formula	space group	system	theory	remark	result
CoFe	P-3m1	Au at the Co position (Au_Co) (site 2 of 3), site fraction 1/18	PBEsol+DMFT	-	maximum dynamically screened moment of a d shell in the paramagnetic state 2.392 μ_B; max. instantaneous d moment 2.672 μ_B
TiV3O6	R3m	-	PBEsol+DMFT	-	maximum dynamically screened moment of a d shell in the paramagnetic state 0.538 μ_B; max. instantaneous d moment 1.672 μ_B
MoVW2Se8	P2	-	PBEsol+DMFT	-	maximum dynamically screened moment of a d shell in the paramagnetic state 0.372 μ_B; max. instantaneous d moment 1.847 μ_B; quasiparticle mass enhancement 1/Z 1.166
MoFeIr6	P4/mmm	Nb substituting for Mo, 1 in 4	PBEsol+DMFT	not the ground state	maximum dynamically screened moment of a d shell in the paramagnetic state 2.275 μ_B; max. instantaneous d moment 2.642 μ_B
Fe2PtNi	I4/mmm	-	PBEsol+DMFT	-	maximum dynamically screened moment of a d shell in the paramagnetic state 2.314 μ_B; max. instantaneous d moment 2.643 μ_B
ZnCrPO5	P-1	-	PBEsol+DMFT	-	maximum dynamically screened moment of a d shell in the paramagnetic state 2.917 μ_B; max. instantaneous d moment 3.048 μ_B
MnZnTi2O6	R3	neutral missing O atom (v_O) (site 2 of 2), simulation box of 40 atoms	PBEsol+DMFT	-	maximum dynamically screened moment of a d shell in the paramagnetic state 4.788 μ_B; max. instantaneous d moment 4.811 μ_B
Hf6PdAs2	P31m	-	PBEsol+DMFT	-	maximum dynamically screened moment of a d shell in the paramagnetic state 0.000 μ_B; max. instantaneous d moment 0.898 μ_B
Ta3Ti2V2C7	R-3m	-	PBEsol+DMFT	-	maximum dynamically screened moment of a d shell in the paramagnetic state 0.149 μ_B; max. instantaneous d moment 1.754 μ_B
Pt4NiAu	P4/mmm	-	PBEsol+DMFT	-	maximum dynamically screened moment of a d shell in the paramagnetic state 0.378 μ_B; max. instantaneous d moment 1.062 μ_B
MnRh2Ga	Fm-3m	Ni at the Mn position (Ni_Mn), Ni doping level: 12.5%	PBEsol+DMFT	-	maximum dynamically screened moment of a d shell in the paramagnetic state 3.920 μ_B; max. instantaneous d moment 4.033 μ_B
WMo3S6Te2	P3m1	Fe at the Mo position (Fe_Mo) (site 3 of 3), Fe doping level: 16.7%	PBEsol+DMFT	-	maximum dynamically screened moment of a d shell in the paramagnetic state 1.194 μ_B; max. instantaneous d moment 2.041 μ_B